Calculations on WCoB (space group Pnma, orthorhombic) with DFT (PBEsol) yield a logarithmic mean energy of the phonons that couple of 28.6 meV and a product of λ and the phonons' mean square energy of 156 meV².
Calculations on CaYIn (space group P6$_3$/mmc, hexagonal) with DFT (PBEsol) yield a logarithmic mean energy of the phonons that couple of 10.3 meV and a product of λ and the phonons' mean square energy of 20 meV².
Calculations on Dy2BC (space group Cmcm) (spin-orbit: if heavy) with r2SCAN meta-GGA yield a logarithmic mean energy of the phonons that couple of 19.1 meV, a London penetration depth without defects in r2SCAN, with any correction for spin-orbit coupling of 86 nm, a coherence length without defects in r2SCAN, with any correction for spin-orbit coupling of 14 nm, a spread of the superconducting gap over the Fermi surface in r2SCAN, with any correction for spin-orbit coupling of 61 % and a product of λ and the phonons' mean square energy in r2SCAN, with any correction for spin-orbit coupling of 1165 meV².
Calculations on In$_3$Se$_4$ (space group R$\bar{3}$m, rhombohedral) with DFT (PBEsol) yield a logarithmic mean energy of the phonons that couple of 9.0 meV, a London penetration depth without defects of 70 nm, a coherence length without defects of 2405 nm and a product of λ and the phonons' mean square energy of 56 meV².